Calculated properties

- ordered Sc0.5Al0.5N (P3m1, No. 156), nitrogen-site selenium (SeN) (next to 3 Al and 1 Sc), 1/18 substitution: PBEsol calculated maximum gap around the Fermi energy 2.918 eV, calculated ε(lowest unoccupied) − ε(highest occupied) 0.000 eV
- YAlO3 (R32), neutral Y vacancy, 40-atom cell: PBE calculated maximum gap around the Fermi energy 4.017 eV, calculated ε(lowest unoccupied) − ε(highest occupied) 0.057 eV